| Formula | Case | Method | Remark | Quadrupole coupling C_Q of ¹⁷O [MHz] | Field-gradient asymmetry η |
|---|---|---|---|---|---|
| low-density a-InGaZnO4 (ρ = 5.24 g/cm³) | O atom (bonded to 1 Ga and 2 Zn at 1.82 to 1.94 Å), defect-free, quenched sample 7 | r²SCAN | such values missed their lab check; a learned potential made the glass | 4.37 | 0.66 |